Q: What does r2SCAN give for Co₂Au₃Al₃ (space group P4/mmm)?
A: The shear modulus of elasticity is 51 GPa and the Young's modulus is 139 GPa.